[PET-OMat-S (machine-learned potential)] TlLiNiF4 in I4mm: minimum optical phonon frequency ω_min at the Γ point (imaginary modes negative) = 33.13 cm-1
[PET-OMat-S (machine-learned potential)] Na2Ca2AsSb in P4mm: minimum optical phonon frequency ω_min at the Γ point (imaginary modes negative) = -53.80 cm-1
[PET-OMat-S (machine-learned potential)] Sn2GeC7 in Imm2: minimum optical phonon frequency ω_min at the Γ point (imaginary modes negative) = -112.7 cm-1
[DFT (LDA)] Al2PAs in P3m1, -1% biaxial strain in the (0001) plane: minimum optical phonon frequency ω_min at the Γ point (imaginary modes negative) = 48.46 cm-1, mean electronic dielectric constant ε∞ = 8.827, isotropically averaged refractive index n(λ → ∞) = 2.971, extraordinary minus ordinary refractive index = 0.018
[SevenNet-l3i5 (machine-learned potential)] wurtzite HgTe, -1.2% biaxial strain in the (11-20) plane: minimum optical phonon frequency ω_min at the Γ point (imaginary modes negative) = 19.04 cm-1
[AM05] K2MgH4 in I4/mmm: minimum optical phonon frequency ω_min at the Γ point (imaginary modes negative) = 108.0 cm-1, mean electronic dielectric constant ε∞ = 3.237, isotropically averaged refractive index n(λ → ∞) = 1.799, extraordinary minus ordinary refractive index = -0.036
[MACE-MPA-0 (machine-learned potential)] Pb2HfTiO6 in Pmm2: minimum optical phonon frequency ω_min at the Γ point (imaginary modes negative) = -48.38 cm-1
[SevenNet-0 (machine-learned potential)] TaCdSe2 in P-6m2: minimum optical phonon frequency ω_min at the Γ point (imaginary modes negative) = 37.03 cm-1
[DFT-PBE] rutile TiO2 in P42/mnm, -1.5% biaxial strain in the (100) plane (remark: doubtful): minimum optical phonon frequency ω_min at the Γ point (imaginary modes negative) = -37.82 cm-1
[DFT-PBEsol] WMoO6 in P4cc, -1% biaxial strain in the (100) plane: minimum optical phonon frequency ω_min at the Γ point (imaginary modes negative) = -191.3 cm-1
[DFT-PBE] Ru3IrO8 in Cmmm: minimum optical phonon frequency ω_min at the Γ point (imaginary modes negative) = 186.4 cm-1
[PET-OMat-S (machine-learned potential)] Sn2Si3Ge5 in C2: minimum optical phonon frequency ω_min at the Γ point (imaginary modes negative) = 79.59 cm-1
[MACE-MPA-0 (machine-learned potential)] Sc2CaSnO6 in R3: minimum optical phonon frequency ω_min at the Γ point (imaginary modes negative) = 164.4 cm-1
[vdW-DF-C09] L10 PtPd, -1% biaxial strain in the (001) plane: minimum optical phonon frequency ω_min at the Γ point (imaginary modes negative) = 145.3 cm-1
[GFN1-xTB (tight binding)] WSSe in P-3m1, +0.75% uniaxial strain along [11-20]: minimum optical phonon frequency ω_min at the Γ point (imaginary modes negative) = 22.99 cm-1
[PET-OMat-S (machine-learned potential)] PtCoNi6 in P4/mmm: minimum optical phonon frequency ω_min at the Γ point (imaginary modes negative) = 114.9 cm-1
[DFT-PBEsol] CdZnS2 in P-4m2: minimum optical phonon frequency ω_min at the Γ point (imaginary modes negative) = 61.83 cm-1
[PBE+D3(BJ)] Al4B4N4As3P in P-6m2 (remark: doubtful): minimum optical phonon frequency ω_min at the Γ point (imaginary modes negative) = 24.55 cm-1
[GFN1-xTB (tight binding)] InGa3N3As in Cm: minimum optical phonon frequency ω_min at the Γ point (imaginary modes negative) = 45.99 cm-1
[GFN1-xTB (tight binding)] SiC in P-6m2, +1.2% biaxial strain in the (0001) plane: minimum optical phonon frequency ω_min at the Γ point (imaginary modes negative) = 14.95 cm-1
[DFT-PBEsol] hexagonal LiO in P63/mmc, +0.75% biaxial strain in the (0001) plane: minimum optical phonon frequency ω_min at the Γ point (imaginary modes negative) = 133.6 cm-1, mean electronic dielectric constant ε∞ = 3.201, isotropically averaged refractive index n(λ → ∞) = 1.789, extraordinary minus ordinary refractive index = 0.328
[PET-OMAD-S (machine-learned potential)] ZrCd2 in I4/mmm, -1.5% biaxial strain in the (001) plane: minimum optical phonon frequency ω_min at the Γ point (imaginary modes negative) = 99.51 cm-1
[MACE-MPA-0 (machine-learned potential)] Ag3Au3Sn2 in P-6m2: minimum optical phonon frequency ω_min at the Γ point (imaginary modes negative) = 28.59 cm-1
[DFT-r2SCAN] MgCdHgSe3 in P3m1: minimum optical phonon frequency ω_min at the Γ point (imaginary modes negative) = 21.43 cm-1